First-principles data

Calculations on a Nᵢ center in wurtzite zinc(II) oxide [P6₃mc] (+1 charge state with 2 unpaired e⁻) with DFT (PBEsol) (remark: from a small supercell, whose images affect the defect strongly) yield a distance from N to O (the nearest O) of 1.27 Å, a stretching force constant between N and O (the nearest O) of 50.2 eV/Å², a distance from N to Zn (the 2 nearest Zn) of 2.01 Å and a stretching force constant between N and Zn (the 2 nearest Zn) of 4.4 eV/Å².